Calculated properties

hexagonal HfCu2 intermetallic (space group P6/mmm, #191), (11-20)-oriented surface, 12.7 Å thick film; hybrid DFT (HSE06); vacuum work function: 4.16 eV
MoReS2Te2 (space group Imm2), (110) surface, 5.0 Å film; DFT (r2SCAN); vacuum work function: 4.68 eV
tetragonal La2Zn2In intermetallic (space group P4/mbm, #127), (100)-oriented surface, 14.4 Å thick film; r2SCAN+SOC; vacuum work function: 2.74 eV
orthorhombic hafnium titanium oxide (HfTi2O) (space group Cmmm, #65), (100)-oriented surface, 9.2 Å thick film; HSEsol+SOC; vacuum work function: 4.12 eV
BiSbSeTe2, Br atom occupying a Te lattice site (Br(Te)) (next to 3 Bi) in a sheet, doped with 12.5% bromine; DFT (PBEsol) (remark: doubtful); vacuum work function: 4.06 eV
orthorhombic Ti2NbSn intermetallic (space group Cmcm, #63), (110)-oriented surface, 10.4 Å thick film; DFT (LDA); vacuum work function: 4.04 eV
cubic NbMnFeAl intermetallic (space group F-43m, #216), (110)-oriented surface, 6.2 Å thick film; TASK (remark: doubtful); vacuum work function: 4.26 eV
tetragonal LiBi intermetallic (space group P4/mmm, #123), (110)-oriented surface, 21.3 Å thick film; r2SCAN+SOC; vacuum work function: 3.69 eV